HSE06 ΔSCF on r2SCAN geometries run on amorphous mixed oxide of indium, gallium and zinc in the atomic proportions 5:1:3, hydroxyl's O at an O vacancy holding two H (charge +2) (remark: a learned potential made the glass; some sites include a lasting rearrangement of the glass) finished: scatter (1σ) of the core-level O 1s binding-energy shift (over 6 sites) = 0.30 eV
LAK ΔSCF on r2SCAN geometries run on a-InGaO (In:Ga = 1:2), O atom (of those within 4 Å) whose 1s level changes most at interstitial H (charge -1) (remark: not checked against measurements; a learned potential made the glass; some sites include a lasting rearrangement of the glass; most sites probably have a lower form) finished: scatter (1σ) of the core-level O 1s binding-energy shift (over 32 sites) = 0.53 eV
r2SCAN ΔSCF run on amorphous In2O3, hydroxyl's O at interstitial H (charge +1) (remark: a learned potential made the glass; some sites aren't minima in HSE06; some sites include a lasting rearrangement of the glass) finished: scatter (1σ) of the core-level O 1s binding-energy shift (over 29 sites) = 0.37 eV
LAK ΔSCF on r2SCAN geometries run on low-density amorphous InGaZnO4 (4.75 g/cm³), O atom (of those within 4 Å) whose 1s level changes most at an O vacancy (charge +2) (remark: not checked against measurements; a learned potential made the glass; some sites aren't minima in HSE06; some sites include a lasting rearrangement of the glass) finished: scatter (1σ) of the core-level O 1s binding-energy shift (over 36 sites) = 0.35 eV
r2SCAN ΔSCF run on a-GaZnO (Ga:Zn = 1:2), O atom (of those within 4 Å) whose 1s level changes most at an O vacancy holding one H (charge -1; with two electrons trapped on metals) (remark: not checked against measurements; a learned potential made the glass; some sites may ionize in a larger cell; some sites include a lasting rearrangement of the glass; most sites are probably less stable than at charge +1) finished: scatter (1σ) of the core-level O 1s binding-energy shift (over 23 sites) = 0.33 eV
r2SCAN ΔSCF run on amorphous In-Zn oxide (In:Zn = 5:1), O atom (of those within 4 Å) whose 1s level changes most at an O vacancy holding one H (charge -1; with two electrons trapped on metals) (remark: not checked against measurements; a learned potential made the glass; most sites may ionize in a larger cell; some sites aren't minima in HSE06; most sites are probably less stable than at charge +1) finished: scatter (1σ) of the core-level O 1s binding-energy shift (over 13 sites) = 0.30 eV